{"formula": "(0001) face of β-Si3N4 bearing 6.0 NH2 and 6.0 NH per 100 Å²", "case": "reaction N-SiH2Cl* + N → N-SiHCl* + NH (hydrogen abstraction by a radical; following N-H* + SiH2Cl2 → N-SiH2Cl* + HCl; the grafted Si is bonded to one NH of the surface), calculated in a cell of 1.50 square nanometers", "xc": "r²SCAN+rVV10", "remark": "not checked against measurements; no other adsorption site was searched", "adsorption energy before reaction (negative if bound) [eV]": -0.11}